Calculated properties

Calculations on a surface Ru atom (bonded to 9 Ru, and to Cl of the adsorbate; level with the adsorbate-free surface's top heavy atom; one of 4 alike) beside reacted SiMe2Cl2 (split into C2H6ClSi (on Ru) and Cl (on Ru)) on clean Ru(0001) (coverage 0.99 per nm²) with RPBE ΔSCF on r²SCAN+rVV10 geometries (remark: its lab check passed, but had no case like this; other products may be lower) yield a Ru 3d5/2 core-level binding energy (CLBE, Fermi-level reference, aligned to one measured peak) of 279.73 eV and a Ru 3d5/2 chemical shift referenced to the substrate's own Ru 3d5/2 line of -0.27 eV.